Calculated properties

Crystal & Symmetry & Theory & Result \\
\hline
Sr$_2$ZnTe$_2$F$_2$ & P$\bar{4}$m2 & r²SCAN & calculated dE_g^dir/d ln V -3.06 eV; hydrostatic bulk modulus 49.4 GPa \\
Zr$_6$TaZn$_5$ & Immm & r²SCAN & interband ε$_2$ at 0.5 eV 53; interband ε$_2$ at 0.75 eV 27; interband ε$_2$ at 1 eV 29; interband ε$_2$ at 1.25 eV 28; interband ε$_2$ at 1.5 eV 26; interband ε$_2$ at 2 eV 24 \\